compound & symmetry & system & functional & remark & surface energy [J/m²] & measured \\
\hline
Mg$_6$SiGe$_2$ (100) surface & Immm & film 6.8 angstroms in thickness & SevenNet-0+D3(BJ) (machine-learned potential) & - & 1.01 & - \\
magnesium orthostannate (010) surface & Pbam & film 4.9 angstroms in thickness & SevenNet-l3i5 (machine-learned potential) & - & 0.92 & - \\
Li$_2$Sn$_5$ (100) surface & P4/mbm & film 15.3 angstroms in thickness & PET-MAD-S 1.6 (machine-learned potential) & - & 0.48 & - \\
VAg3 & Pm-3m & (111) surface, 9.5 Å film & LDA (VWN) & doubtful: it includes the strain energy of another functional's geometry & 1.32 & - \\
rock salt barium oxide (001) surface & Fm$\bar{3}$m & film 8.4 angstroms in thickness & DFT (PBEsol) & - & 0.41 & - \\
B20 ruthenium monosilicide (001) surface & - & film 9.4 angstroms in thickness & DFT (PBEsol) & - & 2.39 & - \\
B4 magnesium oxide (10$\bar{1}$0) surface & - & film 11.4 angstroms in thickness & DFT (PBEsol) & - & 1.38 & MgO (Fm-3m): surface energy 1.2 J/m² (single crystal, solid-vapour) \\
Pb$_2$SnSe$_3$ (100) surface & I4/mmm & film 8.6 angstroms in thickness & r2SCAN+rVV10 & doubtful: it includes the strain energy of another functional's geometry & 0.37 & - \\
NiAgAl$_2$ (11$\bar{2}$0) surface & R3m & film 7.1 angstroms in thickness & DFT (r2SCAN) & doubtful: it includes the strain energy of another functional's geometry & 1.25 & - \\
Ta$_2$BP (11$\bar{2}$0) surface & R$\bar{3}$m & film 6.7 angstroms in thickness & SevenNet-l3i5 (machine-learned potential) & - & 2.04 & - \\
Hf$_3$CN$_2$ (001) surface & I4/mmm & film 20.7 angstroms in thickness & PET-OMAD-S (machine-learned potential) & - & 1.23 & - \\
IrCoGeSi (100) surface & P2$_1$ & film 18.4 angstroms in thickness & DFT (r2SCAN) & - & 1.65 & - \\